Simulation summary

molybdenum (321) surface with adsorbed NO, slab area 1.11 × 10⁻¹⁴ cm² per cell | rev-vdW-DF2 (remark: at best metastable in rev-vdW-DF2) | work function (0.9 per nm²): 4.65 eV | mean Bader charge per adsorbate (0.9 per nm²): -1.45 e | work function (3.6 per nm²): 5.33 eV | mean Bader charge per adsorbate (3.6 per nm²): -1.32 e
InGaZnO4 in a low-density amorphous state at 4.75 g/cm³, Zn atom (bonded to 4 O; to 5 O without the defect; 1.85 Å from the defect) at an O vacancy (charge 0; the missing O was bonded to 2 In, 1 Ga and 1 Zn; nearest metals Zn at 1.8 Å, Ga at 1.9 Å, In at 2.6 Å, In at 2.6 Å and Ga at 3.3 Å) | HSE06 on r2SCAN geometries (remark: such values missed their lab check; a learned potential made the glass) | quadrupole coupling C_Q of ⁶⁷Zn: 16.6 MHz
NH3(ad) → NH2(ad) + H(ad) on β-Mo2N(001) (Mo/N-terminated) | harmonic transition-state theory on RPBE//rev-vdW-DF2 (remark: the program warned about an electronic state) | log10 of the forward rate constant in s⁻¹ (200 °C): 1.5 | log10 of the forward rate constant in s⁻¹ (300 °C): 3.4 | log10 of the forward rate constant in s⁻¹ (400 °C): 4.8
amorphous oxide with a metal composition of In:Ga:Zn = 1:3:2, O atom (bonded to 2 Ga and 1 Zn at 1.86 to 2.04 Å), defect-free, melt-quenched sample 1 | DFT-r2SCAN (remark: such values missed their lab check; a learned potential made the glass) | quadrupole coupling C_Q of ¹⁷O: -3.45 MHz | field-gradient asymmetry η: 0.84
monoclinic hafnia (space group #14), interstitial copper (Cu_i), spin magnetic moments of 0 and 1 μB in charge states +1 and 0, respectively | HISS (remark: one charge is never the lowest (negative U)) | mass-weighted displacement ΔQ between the charge states (+1/0): 3.16 amu^½ Å | largest displacement of an atom between the charge states (+1/0): 0.19 Å
elementary step SiF3N(CH3)2* + * → SiF2N(CH3)2* + F* on TaSi2(10-12) with Si termination | r2SCAN+rVV10//rev-vdW-DF2 (remark: not checked against measurements) | reaction energy (each species adsorbed separately): -0.78 eV
A15 Nb3Al (space group Pm-3n), r2SCAN structure | DFT-r2SCAN (remark: the lattice has imaginary phonons at 295 K in one or more functionals) | ballistic conductance per area (across the (001) plane): 0.942 ×10¹⁵ S/m² | ballistic conductance per area (across the (110) plane): 1.00 ×10¹⁵ S/m² | ballistic conductance per area (across the (111) plane): 1.02 ×10¹⁵ S/m²
reaction Ru(cyclo[CH2CHCHCHCHCH])(cymene)* → Ru(cymene)* + cyclo[CH2CHCHCHCHCH]* on Ru(0001), cymene: p-cymene | harmonic transition-state theory on rev-vdW-DF2 (remark: this method missed its lab check on barriers; the barrier may be far too high, as the path may not begin at the reactant's lowest pose; no saddle, as the path falls straight to the products) | log10 of the forward rate constant in s⁻¹ (200 °C): 1.7 | log10 of the forward rate constant in s⁻¹ (300 °C): 3.8 | log10 of the forward rate constant in s⁻¹ (400 °C): 5.2 | log10 of the backward rate constant in s⁻¹ (300 °C, per site at unit coverages): -2.0